DFT results

Within RPBE ΔSCF on r2SCAN+rVV10 geometries, a surface Ir atom (bonded to 9 Ir, and to C of the adsorbate; 0.1 Å above the adsorbate-free surface's top heavy atom; one of 3 alike) beside intact adsorbed dicobalt hexacarbonyl tert-butylacetylene on bare Ir(111) surface (surface coverage 0.63 nm⁻²) (remark: its lab check passed, but had no case like this; partly dissociated, with a bond stretched by over 18%; at best metastable, as a reacted form is lower) is found to have an Ir 4f7/2 BE (vs. E_F, one-point calibration to experiment) of 60.74 eV and a ΔBE(Ir 4f7/2) vs. the substrate peak of -0.06 eV.